Calculated properties

r2SCAN+rVV10//rev-vdW-DF2 run on the reaction Ti(N(CH3)2)3* → Ti(N(CH3)2)2* + N(CH3)2* on Si-terminated TiSi(210) (axes b < c < a) (remark: this method puts whole depositions too far uphill) finished: ΔrE for separately adsorbed species = 0.50 eV
r2SCAN+rVV10//rev-vdW-DF2 run on the reaction CH3NCH2* → CH3NCH* + H* on Mo(110) (remark: not checked against measurements) finished: ΔrE for separately adsorbed species = -0.75 eV
optB88-vdW//rev-vdW-DF2 run on splitting of chemisorbed SiClF into adsorbed SiCl and a fluorine adatom on Si-terminated Mo₅Si₃(110) (remark: not checked against measurements) finished: ΔrE for separately adsorbed species = 0.42 eV
RPBE//rev-vdW-DF2 run on surface reaction IrCl₂_ads → IrCl_ads + Cl_ads on single-crystal Ir(111) (remark: this method puts whole depositions too far uphill; a bond is so stretched that an adsorbate may be little more than its pieces) finished: ΔrE for separately adsorbed species = -0.17 eV
rev-vdW-DF2 run on the reaction HCl* + O* → OH* + Cl* on Mo/Si-terminated tetragonal MoSi2(110) (remark: not checked against measurements) finished: ΔrE for separately adsorbed species = -0.79 eV
r2SCAN+rVV10 run on amorphous MoO3 with 4.1 OH per nm² (a model of molybdenum's native oxide), reaction Si(nPr)(OMe)3 → Si(nPr)(OMe)2* + OMe* (Si(nPr)(OMe)3 = trimethoxy(propyl)silane), 1.46 nm² cell (remark: not checked against measurements; one patch of a glass that a learned potential made) finished: final-state energy with products adsorbed, relative to reactants at infinite separation = -1.40 eV
r2SCAN on r2SCAN+rVV10 geometries run on OSG network (SiCOH) of composition Si₂₂C₂₂O₃₃H₆₆ with as many CH3 groups as silicon atoms, reaction Si-CH3 + H2O → Si-OH + CH4 of one molecule with one Si-CH3 bond, one bond chosen as representative, 1.84 Å long, coordination 3 O + 1 C at the attacked Si and 3 H + 1 Si at the leaving C, angles to the bond at that C 109°, 111°, 113° (remark: the same calculation in r2SCAN+rVV10 missed its lab check on reaction energies; the glass is a bond-switching model) finished: reaction energy ΔE (from the isolated molecule and bare glass, byproduct released as gas, negative if favorable) = -1.28 eV
r2SCAN on r2SCAN+rVV10 geometries run on a-SiCN:H with 39 at.% H (modeled as Si₃₆N₂₂C₂₈H₅₄), reaction Si-N + H2 → Si-H + H-N of one molecule with one Si-N bond, lowest located in a site search for this bond type (remark: the same calculation in r2SCAN+rVV10 missed its lab check on reaction energies; the glass is a bond-switching model) finished: overall reaction energy from the free gas molecule and guest-free glass to the product (negative if downhill) = -0.72 eV
rev-vdW-DF2//r2SCAN+rVV10 run on Si(001)-2x1:H containing one surface As atom, placed at the closest like site that is not a bonded neighbour of the reaction site, reaction H* + H* → H2(g) (recombinative desorption) at the two atoms of one dimer (Si-H and Si-H), no H on As, 2.36 nm² surface cell (remark: not checked against measurements) finished: energy change of reaction, final state = separated products = 1.96 eV, reaction energy with products still adsorbed = 1.90 eV, desorption energy of the gas-phase product = 0.06 eV
r2SCAN+rVV10//rev-vdW-DF2 run on splitting of chemisorbed SiBr₂I₂ into adsorbed SiBr₂I and an iodine adatom on Si-terminated Mo₃Si(110) (remark: not checked against measurements) finished: ΔrE for separately adsorbed species = -0.47 eV
optB88-vdW//r2SCAN+rVV10 run on bare TiN(100), reaction C4H9S* → C4H9* + S* at a full inhibitor layer of butanethiol (bound by BuSH → C4H9S* + ½ H2; 5.6 per nm²), 1.78 nm² cell (remark: r2SCAN+rVV10 missed its lab check on layers' densities and losses; the products may lie far above their lowest places) finished: reaction energy with products adsorbed = 2.22 eV
rev-vdW-DF2//r2SCAN+rVV10 run on a-HfO₂ with a surface OH coverage of 6.7 per nm², reaction O-H* + HfCp2Cl2 → O-Hf(C5H5)2Cl* + HCl (HfCp2Cl2 = dichlorobis(cyclopentadienyl)hafnium) at a full inhibitor layer of bis(dimethylamino)dimethylsilane (bound by SiMe2(NMe2)2 + H* → SiC4H12N* + C2H7N; 1.7 per nm²), less one molecule per cell,, 1.19 nm² supercell (remark: not checked against measurements; one patch of a glass that a learned potential made) finished: energy of the separated products relative to the separated reactants = 0.08 eV
HSE06-D3(BJ)//r2SCAN+rVV10 run on Si(001) 2×1 surface, H-terminated away from the reaction site, with one P atom immediately beneath the site, reaction Cl* + H* → HCl(g) (recombinative desorption) at the two atoms of one dimer (Si-Cl and Si-H), 2.36 nm² surface cell (remark: not checked against measurements; its electronic state is in doubt) finished: energy change of reaction, final state = separated products = 2.12 eV, reaction energy with products still adsorbed = 1.90 eV
RPBE//rev-vdW-DF2 run on the reaction Al(CH3)Cl* → Al(CH3)* + Cl* on Rh(211) (remark: this method puts whole depositions too far uphill) finished: ΔrE for separately adsorbed species = -0.67 eV
rev-vdW-DF2//r2SCAN+rVV10 run on Pt(111) with a terrace Cl coverage of 0.9 nm⁻², etch step *Pt + *Cl → PtCl(g) (the Pt is an adatom, and takes Cl from the terrace), 1.07 nm² surface cell (remark: not checked against measurements; its electronic state is in doubt; the open-shell product is less sure) finished: reaction energy with the separated products as the final state = 3.69 eV, desorption energy of the volatile product = 4.14 eV, product desorption energy from the most stable adsorption geometry found = 4.37 eV
rev-vdW-DF2 run on decomposition of surface-bound BHOC(CH₃)(CHC(CH₃)(O)) to adsorbed acetylacetonate and adsorbed BH on copper (111), acac: acetylacetonate (remark: not checked against measurements) finished: ΔrE for separately adsorbed species = 0.80 eV